r2SCAN+rVV10 run on monoclinic Ta₂NbSe₂S₄ [Cm] finished: ω_p (E ∥ b) = 0.45 eV, intraband plasma frequency for c-axis polarisation = 0.23 eV, largest principal plasma frequency = 0.58 eV